Simulation summary

At the transition-state theory on HSE06-D3(BJ)//r²SCAN+rVV10 level, the reaction O-H* + MoCl5 → O-MoCl4* + HCl at a full inhibitor layer of bis(dimethylamino)dimethylsilane (bound by SiMe2(NMe2)2 + H* → SiC4H12N* + C2H7N; 0.7 per nm²) on methylated amorphous SiO2 (a model of SiOCH), with 2.8 Si-CH3 and 1.4 OH per nm² (1.45 nm² cell, gas at 10 Pa) (remark: not checked against measurements; its electronic state is in doubt; one patch of a glass that a learned potential made; the adsorbed precursor is ionized, so this holds only at about one per cell; the slab may have a lower form; with estimated vibrations) shows an Arrhenius activation energy of the reaction from the adsorbed state at 400 °C of 2.46 eV and a log k (base 10, k in s⁻¹) for the surface reaction from the adsorbed state at 400 °C of -6.6.